Simulation summary

[r²SCAN] InAlO3 in Cm: me* = 0.30 m_e
[PBE] TaNbO4F2 in Pmmm, 3 + 3 superlattice: me* = 0.60 m_e